With r²SCAN, we obtain for rock-salt SrO in Fm-3m a bulk modulus of 94 GPa. In experiments on SrO (Fm-3m), the bulk modulus is 89.26 GPa (rock salt, single crystal, 298 K, isothermal, ultrasonic pulse).
With HSE06, we obtain for C2CaCoFe in I-4m2, tetragonal a bulk modulus of 146 GPa.
Calculations on Ru3Ta in Pm-3m, cubic with optB88-vdW yield a bulk modulus of 286 GPa.
With PBEsol, we obtain for Eu2Ni3 in P-3m1, trigonal a bulk modulus of 39 GPa.
With r2SCAN+rVV10, we obtain for PPbF7 in P-1 a bulk modulus of 42 GPa.
With PET-MAD-S 1.6 (machine-learned potential), we obtain for GaSb a bulk modulus of 49 GPa. When it is measured, the bulk modulus is 56 GPa (polycrystal, 298 K).
Calculations on Rb4Sb4TiZr in I222, orthorhombic with PBEsol yield a bulk modulus of 17 GPa.
With MACE-MPA-0 (machine-learned potential), we obtain for CaNTa3 in Cmcm, orthorhombic a bulk modulus of 129 GPa.